Simulation summary

monoclinic Ni2Co2GeSi3 in Pm, monoclinic, +3% biaxial strain in the (001) plane
functional: PBEsol
density of states within about 0.2 eV of the Fermi energy: 0.396 states/eV per atom

CsCl-type HgLi
functional: PBE
density of states within about 0.2 eV of the Fermi energy: 0.292 states/eV per atom
mean Fermi velocity ⟨vF⟩: 12.21 10⁵ m/s

GeSi2C2Sn in P3m1
functional: PBEsol
density of states within about 0.2 eV of the Fermi energy: 0.144 states/eV per atom

Cr2ZrTiN4 in Pmm2, +1.5% uniaxial strain along [010], other dimensions held
functional: PBEsol
density of states within about 0.2 eV of the Fermi energy: 0.274 states/eV per atom
degree of spin polarisation around EF: -47.41 %
largest single-site spin moment (m_max): 2.291 μ_B
strain-induced change in total energy: 3.388 meV/atom
stress along the uniaxial loading direction (positive for tension): 7.640 GPa

CaGa2 in P63/mmc, +2% biaxial strain in the (0001) plane, other dimensions held
functional: r2SCAN
density of states within about 0.2 eV of the Fermi energy: 0.100 states/eV per atom
strain-induced change in total energy: 8.123 meV/atom
mean in-plane stress σ∥ (positive = tensile): 2.898 GPa

NiAl7 in Cmmm, -1% uniaxial strain along [100]
functional: PBE
density of states within about 0.2 eV of the Fermi energy: 0.386 states/eV per atom
strain-induced change in total energy: 0.731 meV/atom
stress along the uniaxial loading direction (positive for tension): -1.269 GPa

BAs in P63/mmc
functional: GFN1-xTB (tight binding)
remark: doubtful: it relaxed to a cell whose proportions differ from the given one's by over 8%
density of states within about 0.2 eV of the Fermi energy: 0.413 states/eV per atom
mean Fermi velocity ⟨vF⟩: 9.154 10⁵ m/s
total energy per atom referenced to the zinc-blende (B3) structure: 993.7 meV/atom

MAX-phase Nb2CGe
functional: LAK
density of states within about 0.2 eV of the Fermi energy: 0.329 states/eV per atom

γ-Ni3Mo
functional: LDA
density of states within about 0.2 eV of the Fermi energy: 0.792 states/eV per atom

rhombohedral Ni3Co3FeMn in R-3m, rhombohedral, +1.6% biaxial strain in the (0001) plane
functional: r2SCAN
density of states within about 0.2 eV of the Fermi energy: 0.678 states/eV per atom
degree of spin polarisation around EF: -60.16 %
largest single-site spin moment (m_max): 3.412 μ_B

orthorhombic ZrTa2HfSi4 in Pmm2, orthorhombic
functional: revTPSS
density of states within about 0.2 eV of the Fermi energy: 0.399 states/eV per atom

PbGe in F-43m, -1.6% uniaxial strain along [111]
functional: LDA
density of states within about 0.2 eV of the Fermi energy: 0.161 states/eV per atom
mean Fermi velocity ⟨vF⟩: 8.302 10⁵ m/s
strain-induced change in total energy: 1.980 meV/atom
stress along the uniaxial loading direction (positive for tension): -1.250 GPa

monoclinic Fe2LiNaO4 in P2/m, monoclinic
functional: PBE
density of states within about 0.2 eV of the Fermi energy: 0.541 states/eV per atom
degree of spin polarisation around EF: -89.47 %
largest single-site spin moment (m_max): 3.836 μ_B

tetragonal TaZr2HfN4 in P4mm, tetragonal
functional: BLYP
density of states within about 0.2 eV of the Fermi energy: 0.349 states/eV per atom

NaBi2 in Fd-3m
functional: LDA
remark: doubtful: the k-mesh, or the interpolation on it, may be too coarse
density of states within about 0.2 eV of the Fermi energy: 0.616 states/eV per atom

tetragonal VSi2 (vanadium disilicide) in I4/mmm, tetragonal
functional: PBEsol
density of states within about 0.2 eV of the Fermi energy: 0.404 states/eV per atom

tetragonal TaTiN2 in P4/mmm, tetragonal, +3% biaxial strain in the (001) plane
functional: AM05
density of states within about 0.2 eV of the Fermi energy: 0.461 states/eV per atom
strain-induced change in total energy: 39.66 meV/atom
mean in-plane stress σ∥ (positive = tensile): 20.36 GPa

monoclinic PbSi3C in C2/m, monoclinic, at 8 GPa
functional: rev-vdW-DF2
density of states within about 0.2 eV of the Fermi energy: 0.223 states/eV per atom

tetragonal Al2CoRh in P4/mmm, tetragonal, -0.75% uniaxial strain along [100]
functional: SCAN
density of states within about 0.2 eV of the Fermi energy: 0.331 states/eV per atom
mean Fermi velocity ⟨vF⟩: 3.745 10⁵ m/s

hexagonal Ga5NiLu3 in P-62m, hexagonal, +0.5% uniaxial strain along [0001]
functional: PBE
density of states within about 0.2 eV of the Fermi energy: 0.272 states/eV per atom
strain-induced change in total energy: 0.182 meV/atom
stress along the uniaxial loading direction (positive for tension): 0.721 GPa

CeLaH4 in R-3m
functional: PBEsol
density of states within about 0.2 eV of the Fermi energy: 1.308 states/eV per atom
degree of spin polarisation around EF: 70.20 %
largest single-site spin moment (m_max): 0.723 μ_B

hexagonal HfMoTe4 in P-6m2, hexagonal
functional: r2SCAN+rVV10
density of states within about 0.2 eV of the Fermi energy: 0.231 states/eV per atom

hexagonal Pd2Ge in P-62m, hexagonal, +4.5% biaxial strain in the (10-10) plane, other dimensions held
functional: PBEsol
density of states within about 0.2 eV of the Fermi energy: 0.267 states/eV per atom
strain-induced change in total energy: 60.39 meV/atom
mean in-plane stress σ∥ (positive = tensile): 12.72 GPa

TaVH in Cm, -3% biaxial strain in the (001) plane
functional: PBEsol
density of states within about 0.2 eV of the Fermi energy: 0.589 states/eV per atom
mean Fermi velocity ⟨vF⟩: 4.519 10⁵ m/s
strain-induced change in total energy: 17.18 meV/atom
mean in-plane stress σ∥ (positive = tensile): -8.936 GPa

tetragonal Ni3Co3Fe2 in P4mm, tetragonal, +1% uniaxial strain along [001]
functional: PBE
density of states within about 0.2 eV of the Fermi energy: 0.783 states/eV per atom
degree of spin polarisation around EF: -58.32 %
largest single-site spin moment (m_max): 2.681 μ_B

monoclinic Pd2GeSi in P2_1, monoclinic, +2.4% biaxial strain in the (001) plane
functional: PBEsol
density of states within about 0.2 eV of the Fermi energy: 0.341 states/eV per atom
strain-induced change in total energy: 7.157 meV/atom
mean in-plane stress σ∥ (positive = tensile): 3.387 GPa

In4C2Ge in R3m, at 8 GPa
functional: r2SCAN+rVV10
density of states within about 0.2 eV of the Fermi energy: 0.297 states/eV per atom

trigonal Mn2Sb2O5 in P-3m1, trigonal
functional: SCAN
remark: doubtful
density of states within about 0.2 eV of the Fermi energy: 0.050 states/eV per atom
degree of spin polarisation around EF: 83.37 %

HfZr3Si4 in Pm
functional: LAK
density of states within about 0.2 eV of the Fermi energy: 0.220 states/eV per atom

orthorhombic Sn2GeSi in Pmm2, orthorhombic, +1% biaxial strain in the (001) plane
functional: PBEsol
density of states within about 0.2 eV of the Fermi energy: 0.059 states/eV per atom

tetragonal Ti2NaCAs in P4mm, tetragonal, -2.4% uniaxial strain along [100]
functional: RPBE
remark: doubtful
density of states within about 0.2 eV of the Fermi energy: 0.474 states/eV per atom

TaAsCl, atomically thin sheet, +3.2% uniaxial strain along a shortest lattice vector
functional: PBE
remark: doubtful: the cells may differ in a second way, such as a distortion that only some of them made, so their differences needn't come from the stated change
density of states within about 0.2 eV of the Fermi energy: 0.429 states/eV per atom
strain-induced change in total energy: -10.04 meV/atom
uniaxial stress (tension positive): -1.462 N/m